Simulation summary

Q: What does r2SCAN+rVV10 give for Sr2Mg12Mn4Rh9Pd8 (#164) (orbitals: Mg Mn Pd Rh Sr)?
A: The share of Rh d in the states at a free layer's Fermi level is 35 %, the share of Sr s in the states at a free layer's Fermi level is 4 % and the share of Sr d in the states at a free layer's Fermi level is 8 %.